DFT results

When trigonal CaGeF6 [#149] is calculated with DFT (r2SCAN), the shortest Ge–F distance is 1.80 Å and the shortest Ca–F distance is 2.27 Å.

We ran DFT (r2SCAN) on tetragonal Cr8Rh [#139] and found that its shortest Cr–Cr distance is 2.51 Å and its shortest Cr–Rh distance is 2.61 Å.

When rhombohedral Ba7Zr(BO3)6 [#148] is calculated with DFT (r2SCAN), the shortest B–O distance is 1.37 Å, the shortest Zr–O distance is 2.10 Å and the shortest Ba–O distance is 2.61 Å.

We ran r²SCAN+rVV10 on orthorhombic TlNCl [#71] and found that its shortest N–N distance is 1.09 Å and its shortest Tl–Cl distance is 2.91 Å.

When tetragonal HfFe4Ni15 [#123] is calculated with DFT (r2SCAN), the shortest Ni–Ni distance is 2.47 Å, the shortest Fe–Ni distance is 2.48 Å and the shortest Hf–Ni distance is 2.52 Å.

We ran DFT (r2SCAN) on tetragonal Zr5FeZn4 [#123] and found that its shortest Zr–Fe distance is 2.79 Å and its shortest Zr–Zn distance is 2.87 Å.

When trigonal PbEu2S3 [#164] is calculated with r²SCAN+rVV10, the shortest Eu–S distance is 2.91 Å and the shortest Pb–S distance is 2.99 Å.

When Na2SrP2S6·8H2O [C2/c] is calculated with r²SCAN+rVV10, the shortest H–O distance is 0.98 Å, the shortest P–S distance is 2.01 Å, the shortest Na–O distance is 2.32 Å and the shortest Sr–O distance is 2.57 Å.

When tetragonal Mg12PdIn3 [#123] is calculated with DFT (r2SCAN), the shortest Mg–Mg distance is 2.92 Å, the shortest Mg–Pd distance is 2.92 Å and the shortest Mg–In distance is 3.13 Å.

We ran r²SCAN+rVV10 on monoclinic Cs2AgCu2Br6 [#12] and found that its shortest Cu–Br distance is 2.32 Å, its shortest Ag–Br distance is 2.69 Å and its shortest Cs–Br distance is 3.71 Å.

We ran DFT (r2SCAN) on rhombohedral Ba6IrPtAu2 [#146] and found that its shortest Ba–Ir distance is 3.05 Å, its shortest Ba–Pt distance is 3.17 Å and its shortest Ba–Au distance is 3.29 Å.

We ran r²SCAN+rVV10 on rhombohedral K3Bi3US8 [#166] and found that its shortest U–S distance is 2.73 Å, its shortest Bi–S distance is 2.83 Å and its shortest K–S distance is 3.17 Å.

When monoclinic K3Cu2HgF9 [#5] is calculated with r²SCAN+U, the shortest Cu–F distance is 1.89 Å, the shortest Hg–F distance is 2.22 Å and the shortest K–F distance is 2.64 Å.

When monoclinic Ti8C3N2 [#12] is calculated with DFT (r2SCAN), the shortest Ti–N distance is 2.07 Å and the shortest Ti–C distance is 2.08 Å.

When orthorhombic Mg5Pd6As [#65] is calculated with DFT (r2SCAN), the shortest Pd–As distance is 2.67 Å and the shortest Mg–Pd distance is 2.71 Å.

We ran r²SCAN+rVV10 on triclinic C8H15N3O3S [#2] and found that its shortest H–N distance is 1.02 Å, its shortest C–H distance is 1.09 Å, its shortest O–N distance is 1.25 Å, its shortest C–N distance is 1.32 Å, its shortest C–C distance is 1.35 Å and its shortest C–S distance is 1.73 Å.

When SrCa2ZnSe4 [Cmcm] is calculated with r²SCAN+rVV10, the shortest Zn–Se distance is 2.42 Å, the shortest Ca–Se distance is 2.85 Å and the shortest Sr–Se distance is 3.16 Å.

When AgGa3(BO3)4 [R32] is calculated with DFT (r2SCAN), the shortest B–O distance is 1.36 Å, the shortest Ga–O distance is 1.93 Å and the shortest Ag–O distance is 2.36 Å.

When tetragonal LaY2Mg [#99] is calculated with DFT (r2SCAN), the shortest Y–Mg distance is 3.30 Å, the shortest La–Mg distance is 3.47 Å and the shortest Y–Y distance is 3.59 Å.

We ran DFT (r2SCAN) on monoclinic Sc2V4Al3C3 [#15] and found that its shortest V–C distance is 1.99 Å, its shortest Sc–C distance is 2.31 Å and its shortest Al–Al distance is 2.64 Å.

We ran DFT (r2SCAN) on monoclinic La6C2NF3 [#12] and found that its shortest La–N distance is 2.57 Å, its shortest La–C distance is 2.60 Å and its shortest La–F distance is 2.72 Å.

We ran DFT (r2SCAN) on Ba2PdCu [P21/m] and found that its shortest Pd–Cu distance is 2.66 Å and its shortest Ba–Cu distance is 3.24 Å.

When Tl3Tb2YS6 [C2/m] is calculated with r²SCAN+rVV10, the shortest Tb–S distance is 2.75 Å, the shortest Y–S distance is 2.75 Å and the shortest Tl–S distance is 3.21 Å.

We ran r²SCAN+rVV10 on orthorhombic K2NaInBi2 [#72] and found that its shortest In–Bi distance is 3.00 Å, its shortest Na–Bi distance is 3.21 Å and its shortest K–Bi distance is 3.60 Å.

When monoclinic Sc3TeS [#11] is calculated with DFT (r2SCAN), the shortest Sc–S distance is 2.57 Å and the shortest Sc–Te distance is 2.96 Å.

When monoclinic Li2GeV2SiO10 [#6] is calculated with DFT (r2SCAN), the shortest V–O distance is 1.60 Å, the shortest Si–O distance is 1.62 Å, the shortest Ge–O distance is 1.74 Å and the shortest Li–O distance is 1.98 Å.

We ran DFT (r2SCAN) on hexagonal Sc5ZnGa3 [#193] and found that its shortest Sc–Zn distance is 2.78 Å and its shortest Sc–Ga distance is 2.79 Å.

We ran DFT (r2SCAN) on hexagonal Hf5AuSb3 [#193] and found that its shortest Hf–Au distance is 2.80 Å, its shortest Hf–Hf distance is 2.90 Å and its shortest Hf–Sb distance is 2.94 Å.

We ran DFT (r2SCAN) on orthorhombic La4NiIr3 [#25] and found that its shortest Ni–Ir distance is 2.61 Å, its shortest Ir–Ir distance is 2.95 Å and its shortest La–Ir distance is 2.95 Å.

When orthorhombic Sc11Pd4Au9 [#65] is calculated with DFT (r2SCAN), the shortest Sc–Pd distance is 2.71 Å, the shortest Pd–Au distance is 2.80 Å and the shortest Sc–Au distance is 2.87 Å.

When monoclinic Sr2Ca3Ag4 [#14] is calculated with DFT (r2SCAN), the shortest Ag–Ag distance is 2.84 Å, the shortest Ca–Ag distance is 3.12 Å and the shortest Sr–Ag distance is 3.39 Å.

We ran DFT (r2SCAN) on triclinic Na4HfO4 [#2] and found that its shortest Hf–O distance is 1.95 Å and its shortest Na–O distance is 2.29 Å.